- the reaction Rh(EtCp)(cod)* + O* → Rh(cyclo[C(CHCH3)CHCHCHCH])(cod)* + OH* on Rh(211), cod: 1,5-cyclooctadiene: optB88-vdW//rev-vdW-DF2 (remark: the same calculation in rev-vdW-DF2 missed its lab check; an adsorbate's ring lies on the surface, and has nearly left its metal; the barrier may be far too high, as the path may not begin at the reactant's lowest pose) activation barrier from the separately adsorbed reactants 1.48 eV